dissociative (e,2e) reaction of gas-phase ZrH₃Cl leading to neutral ZrH₃ and the Cl⁺ ion
functional: B2GP-PLYP-D3(BJ)//ωB97X-D3(BJ)
remark: not checked against measurements
thermochemical onset at 0 K: 18.20 eV

pristine platinum (111) substrate, surface Pt atom (bonded to 9 Pt, and to Ru of the adsorbate; level with the adsorbate-free surface's top heavy atom; one of 2 alike) beside the adsorbed product of the step RuCp2 → Ru(C5H5)* + C5H5*, 0.94 nm⁻² coverage
functional: RPBE ΔSCF on r2SCAN+rVV10 geometries
remark: its lab check passed, but had no case like this; the program warned about the relaxation's electronic state; the product may have lower forms
Pt 4f7/2 core-electron binding energy (CEBE) from E_F on a scale anchored to one measured line: 71.30 eV
E_B(Pt 4f7/2) − E_B(substrate Pt 4f7/2): 0.24 eV

one aluminum atom incorporated on the molybdenum sublattice of tetragonal MoSi₂ at 5.0 Å below the silicon-terminated (112) face
functional: RPBE on rescaled rev-vdW-DF2 geometries
remark: the same calculation in rev-vdW-DF2 missed its lab check on pure metals
substitutional energy of Al at the Mo site (μ_Al and μ_Mo from the pure solids): 2.78 eV

hexagonal Al₃Zr₄ (space group P6/mmm), Va_Al defect
functional: r2SCAN + transition-state theory with r2SCAN vibrations
remark: this method missed its lab check on diffusion in compounds; a lower path may exist
log10 D_d ∥ c (defect diffusivity in cm²/s, T = 300 °C): -57.7

acetone adsorbed on α-cristobalite SiO2(101) with 2.4 OSiMe3 and 2.4 OH per nm², coverage 0.61 × 10¹⁴ cm⁻², molecular state
functional: rev-vdW-DF2//r2SCAN+rVV10
remark: not checked against measurements; distant slab atoms move, so it may depend on the cell's size; one of several forms of this termination; at best metastable, as a reacted form is lower in r2SCAN+rVV10
E_ads (negative for stable adsorption): -0.60 eV

BuSH adsorbed on bare monoclinic WO3(001), coverage 0.92 × 10¹⁴ cm⁻², molecular state
functional: r2SCAN+rVV10
surface deformation energy: 0.19 eV
adsorbate strain energy (distortion/interaction analysis): 0.05 eV
interaction energy of adsorbate and substrate frozen in their adsorbed geometries: -1.48 eV
E_c^nl contribution to E_ads: -0.46 eV

adsorbed layer of PF₃ on Al-terminated RuAl(100), surface cell area 1.07 nm²
functional: rev-vdW-DF2
remark: not checked against measurements
average adsorption energy per adsorbate at a coverage of 0.9 nm⁻² (negative if bound): -1.81 eV
average adsorption energy per adsorbate at a coverage of 1.9 nm⁻² (negative if bound): -1.70 eV
average adsorption energy per adsorbate at a coverage of 2.8 nm⁻² (negative if bound): -1.58 eV

tetragonal Pd₂LaSi₂ (space group I4/mmm)
functional: GGA-PBEsol
remark: not checked against measurements
(ρ₀λ)_a, constant mean free path: 14.8 ×10⁻¹⁶ Ω m²
product of bulk resistivity and electron mean free path for current along c, with constant mean free path: 8.49 ×10⁻¹⁶ Ω m²
directionally averaged resistivity–mean free path product, constant-λ approximation: 11.9 ×10⁻¹⁶ Ω m²